Calculated properties

## BH3 adsorbed on α-cristobalite SiO2(101) with 2.4 OSiMe3 and 2.4 OH per nm², coverage 0.61 per nm², intact
HSE06-D3//r2SCAN+rVV10 results
remark: not checked against measurements; distant slab atoms move, so it may depend on the cell's size; one of several forms of this termination; counts from the monomer, though the vapour can be largely dimers; at best metastable, as a reacted form is lower in r2SCAN+rVV10
adsorbate binding energy Eb (more negative = stronger binding): -0.84 eV

## BH₃ on the Ru(0001) surface covered by one monolayer of H occupying fcc threefold hollows, coverage 0.99 per nm², intact
RPBE results
remark: not checked against measurements; counts from the monomer, though the vapour can be largely dimers; a bond of the surface opens
adsorbate binding energy Eb (more negative = stronger binding): -1.02 eV

## SiH₂Cl₂ adsorbed on the amorphous Al₂O₃ surface carrying 7.2 OH per square nanometre, coverage 0.90 per nm², intact
RPA+rSE@PBEsol//r2SCAN+rVV10 results
remark: not checked against measurements; one small patch, and a learned potential made the glass; the surface is metastable, as it has a lower form; a bond of the surface opens
adsorbate binding energy Eb (more negative = stronger binding): -1.02 eV

## NH₂ on the chlorinated monoclinic HfO₂ (1̄11) surface (Cl: 2.3 terminal, 6.9 bridging per nm²), coverage 0.76 per nm², intact
r2SCAN+rVV10 results
remark: not checked against measurements
adsorbate binding energy Eb (more negative = stronger binding): -0.83 eV

## CH₂F₂/Si(100)-(2×1) with OH and H on opposite ends of each dimer and every OH on the same side of the row, coverage 0.85 per nm², intact
r2SCAN+rVV10 results
remark: not checked against measurements
adsorbate binding energy Eb (more negative = stronger binding): -0.35 eV

## HCOOH(ads) on Mo(111)
r2SCAN+rVV10//rev-vdW-DF2 results
remark: the same calculation in rev-vdW-DF2 missed its lab check
adsorption energy ΔE_ads (exothermic negative): -1.97 eV
formation energy referenced to gas-phase H₂O, CH₄ and H₂: 0.28 eV